{"compound": "orthorhombic Cu6PdO8", "space_group": "Immm", "system": "(100)-oriented surface", "method": "r2SCAN meta-GGA", "vacuum work function [eV]": 5.13}
{"compound": "monoclinic MgHf4Nb6Sn4C8", "space_group": "P2/m", "system": "(001)-oriented surface", "method": "r2SCAN meta-GGA", "surface energy γ [J/m²]": 0.71}
{"compound": "rhombohedral LiAsTeO6", "space_group": "R3", "method": "r2SCAN+rVV10", "density ρ [g/cm^3]": 5.74, "energy relative to competing phases [meV atom⁻¹]": 97, "cohesive energy [eV/atom]": 4.04}
{"compound": "cubic strontium iodate (Sr(IO3)2)", "space_group": "Pa-3", "system": "(111)-oriented surface, against: SiC", "method": "r2SCAN meta-GGA", "remark": "about 2.1 eV less on a face of like energy", "ionization potential (semilocal DFT) [eV]": 6.79, "electron affinity χ from a semilocal functional [eV]": 2.37}
{"compound": "monoclinic CdIn39Bi39O", "space_group": "Pm", "method": "r2SCAN+rVV10", "shear modulus [GPa]": 12, "Young's modulus E [GPa]": 33}
{"compound": "BeZnSn2As4", "space_group": "I-4", "system": "put: acceptor, on: cation, density: saturated, kelvin: 300, level: hse06-edges", "method": "py-sc-fermi, on r2SCAN's energies with HSE06's band edges", "base-10 logarithm of the hole carrier concentration per cubic centimeter at 300 K": 19.0, "EF − E_VBM (T = 300 K) [eV]": 0.01}
{"compound": "Pd4Ga3Sn", "space_group": "P21", "method": "DFT (PBEsol)", "mean atomic volume [A^3/atom]": 15.5}
{"compound": "tetragonal Cd14GeTe16", "space_group": "I-42m", "system": "(001)-oriented surface", "method": "r2SCAN+rVV10", "surface energy γ [J/m²]": 0.44}